We ran RPBE ΔSCF on r2SCAN+rVV10 geometries on a surface Rh atom (bonded to 9 Rh, and to N and Ta of the adsorbate; 0.3 Å above the adsorbate-free surface's top heavy atom) beside intact adsorbed Ta(NMe2)5 on clean (111) surface of rhodium (surface coverage 1.01 nm⁻²) (remark: its lab check passed, but had no case like this; at best metastable, as a reacted form is lower) and found that its core-level Rh 3d5/2 binding energy (from the Fermi level, calibrated to one measured line) is 307.21 eV and its core-level Rh 3d5/2 binding-energy shift (relative to the substrate's own line) is -0.01 eV.